Simulation summary

Task: estimate the r2SCAN result for CaRhZn2 in Pnma.
Answer: formation enthalpy -0.46 eV per atom

Q: What does r2SCAN give for Ba6PtAu in P-31c?
A: The formation enthalpy is -0.50 eV per atom.

Task: estimate the PBE0 result for Sr3Cu2Sc2O5S2 in I4/mmm.
Answer: formation enthalpy -2.57 eV per atom

Task: estimate the r2SCAN result for K5BrCl4 in R-3m.
Answer: formation enthalpy -2.19 eV per atom

Q: What does r2SCAN give for MgIrIn in Pmmm?
A: The formation enthalpy is -0.39 eV per atom.

Task: estimate the r2SCAN result for GdIrAl2 in Cmcm.
Answer: formation enthalpy -0.89 eV per atom

Task: estimate the r2SCAN+rVV10 result for HfSn in P213.
Answer: formation enthalpy -0.34 eV per atom

Q: What does r2SCAN give for Zr2V3Ru in P63/mmc?
A: The formation enthalpy is -0.27 eV per atom.

Task: estimate the r2SCAN+rVV10 result for ThSbSe in P4/nmm.
Answer: formation enthalpy -1.47 eV per atom

Q: What does r2SCAN give for HoFe3Ge2 in Pnma?
A: The formation enthalpy is -0.26 eV per atom.

Q: What does r2SCAN give for Sc2Hf4SnSb in Amm2?
A: The formation enthalpy is -0.52 eV per atom.

Task: estimate the r2SCAN result for PbGe2O6 in P42/mnm.
Answer: formation enthalpy -1.46 eV per atom

Task: estimate the r2SCAN result for Sr2Rh3Ge5 in Ibam.
Answer: formation enthalpy -0.68 eV per atom

Q: What does r2SCAN give for Zr16FeSi7 in I422?
A: The formation enthalpy is -0.70 eV per atom.

Task: estimate the r2SCAN+rVV10 result for Ga3Tc(NO2)4(NO3)16 in I-4.
Answer: formation enthalpy -0.44 eV per atom

Q: What does r2SCAN give for Mo2NiP in P21/m?
A: The formation enthalpy is -0.31 eV per atom.

Task: estimate the r2SCAN+rVV10 result for CdSiN2 in I-42d.
Answer: formation enthalpy -0.79 eV per atom

Task: estimate the r2SCAN+rVV10 result for AgBi5S8 in F-43m.
Answer: formation enthalpy -0.35 eV per atom

Q: What does r2SCAN give for La3Ni3Sb4 in I-43d?
A: The formation enthalpy is -0.91 eV per atom.

Q: What does r2SCAN+rVV10 give for Sn2(BF4)F3 in Pnma?
A: The formation enthalpy is -2.73 eV per atom.

Q: What does r2SCAN+rVV10 give for barium triselenide in P-421m?
A: The formation enthalpy is -1.26 eV per atom.

Task: estimate the r2SCAN result for BaBi4O9 in P2/c.
Answer: formation enthalpy -1.35 eV per atom

Task: estimate the r2SCANh result for CaMg4Hg3Si8P16 in I-4.
Answer: formation enthalpy -0.39 eV per atom

Q: What does r2SCANh give for TbBiV2O8 in I-4m2?
A: The formation enthalpy is -2.71 eV per atom.